DFT results

Within DD-r²SCANH with spin-orbit coupling, MgZn₅Ga₃Sb₃N₁₂ in Pc, monoclinic is found to have a computed energy band gap of 2.45 eV.
ordered RbNa₀.₂₅Li₀.₇₅O in Cm, monoclinic was studied in HSE, where its computed energy band gap equals 3.66 eV.
Within r²SCAN, D03 FeCo₃ is found to have a modulus of rigidity of 104 GPa and a Young's modulus of elasticity of 267 GPa.
Within r²SCAN, the Nb₆CuTe (211) surface in Pm3̄, cubic is found to have an electron work function of 3.74 eV.
CsIr(SO₄)₂ in P3̄, trigonal was studied in HSE, where its V/N equals 15.3 Å^3/atom.
Tl16La16PdTi15O64 in P4mm was studied in r²SCAN+U+rVV10, where its magnetic moment per atom equals 0.00 Bohr magnetons per atom.
the Ti₂TaO₂N (120) surface in Amm2, orthorhombic was studied in r²SCAN, where its E_surf equals 2.08 J m⁻².
ZrZnAsN in Pmmn, orthorhombic was studied in r²SCAN, where its V/N equals 17.7 Å^3/atom.
Within r²SCAN, the Pt₆CuSi (111) surface in Fm3̄m, cubic is found to have an E_surf of 1.54 J m⁻².
the CsTh₂As₂P (0001) surface in P3̄m1, trigonal was studied in r²SCAN, where its ionization potential equals 1.61 eV.
Within r²SCAN, Rh₂TiSn in I4/mmm, tetragonal is found to have a modulus of rigidity of 78 GPa and a Young's modulus of elasticity of 207 GPa.
the CaCd₂ZnO₄ (011̄8) surface in R3̄m, rhombohedral was studied in r²SCAN, where its ionization potential equals 4.87 eV.
BaReO3 in Pm-3m was studied in r²SCAN, where its maximum on-site magnetic moment equals 1.18 μ_B, its volume magnetization μ0M equals 0.00 T and its FM stabilisation energy against the most favourable competing order equals -406 meV per magnetic atom.
Rb₂Mg₃Mo₆O₁₆ in P3̄m1, trigonal was studied in HSE, where its computed direct gap Eg^dir equals 2.83 eV.
Within r²SCANh, PdTiTa₂(PO₄)₆ in R3, rhombohedral is found to have a computed energy band gap of 3.19 eV.
Within r²SCAN+rVV10, CaYGa₂As₃ in P3m1, trigonal is found to have a ΔHf of -1.02 eV per atom.
Within r²SCAN, ordered In₀.₅Al₀.₅As in Pna2₁, orthorhombic is found to have a modulus of rigidity of 36 GPa and a Young's modulus of elasticity of 91 GPa.
Within r²SCAN, ZrTa₁₁Ge₂₄ in C222, orthorhombic is found to have a modulus of rigidity of 115 GPa and a Young's modulus of elasticity of 278 GPa.
Within r²SCAN, a dilute Au impurity in orthorhombic NiGe is found to have a solution energy of Au on the Ge site of 0.83 eV, a ΔH_sol(Au on Ge site) at saturation of 0.83 eV, a volume change per Au atom substituting for Ge of 3.5 Å^3 and an Au_Ge–vacancy binding energy of 0.39 eV.
the KTiO₂ (0001) surface in R3̄m, rhombohedral was studied in r²SCAN, where its E_surf equals 0.37 J m⁻².
Within the study of a defect (r²SCAN+rVV10, against HSE06's band edges, with one trapped carrier's self-interaction removed), phosphorus substituting for sulfur in 2H-ZnS is found to have a defect formation energy at mid-gap under the most favorable growth conditions of 0.55 eV.
Within r²SCAN, Sc2AsS in P4/nmm is found to have a computed energy band gap of 0.00 eV.
Within r²SCAN, LiW₈Si₁₆N₃₂ in Cm, monoclinic is found to have a bulk modulus B of 100 GPa.
Within r²SCAN, NiIrGe₂ in P2₁/c, monoclinic is found to have a magnetic moment per atom of 0.00 Bohr magnetons per atom.
Rb₂Na₁₂Sr₃Te₁₀ in R3̄m, rhombohedral was studied in vdW-DF-cx, where its V/N equals 35.0 Å^3/atom.
Within r²SCAN+rVV10, the GdCuCd₇Zn₇Te₈Se₈ (112̄) surface in Cm, monoclinic is found to have an E_surf of 0.50 J m⁻².
Within r²SCAN, Cs₄B₅C₂₅ in Amm2, orthorhombic is found to have a magnetic moment per atom of 0.00 Bohr magnetons per atom.
MgFe2O4 in Cmcm was studied in r²SCAN, where its ΔHf equals -1.97 eV per atom. In experiments on MgFe2O4 (magnesioferrite, Fd-3m), the formation enthalpy is -1427 kJ/mol (298.15 K).
GdAg14Cd6InSn6Te14Se14 in P1 was studied in HSE, where its computed energy band gap equals 0.47 eV.
Interstitial hydrogen in orthorhombic perovskite ScAlO₃ was studied in SCAN (remark: in a cell of 20 atoms), where its binding energy of an extra hydrogen atom to the host lattice equals -3.57 eV and its relaxation volume of one H interstitial equals 3.3 Å^3.
Within r²SCAN, Fe₁₃Pt₃ in Amm2, orthorhombic is found to have a modulus of rigidity of 64 GPa and a Young's modulus of elasticity of 173 GPa.
Within r²SCAN, the SrScHf₂N₄ (001) surface in C2/m, monoclinic is found to have an electron work function of 2.43 eV.